Crystal & Symmetry & Case & Method & Result \\
\hline
Hf3MoSi4 & Pm & - & DFT-PBEsol & electronic DOS in a window of about ±0.2 eV centered on the Fermi energy 0.533 states/eV per atom; DOS spin polarization near E$_{F}$ 9.41 %; largest local magnetic moment (spin contribution) 0.316 μ_B \\
TaRhCo$_{2}$ & P4/mmm & +0.75% (100) biaxial strain & DFT-PBE & lowest zone-centre optic mode frequency (negative when imaginary) 122.7 1/cm \\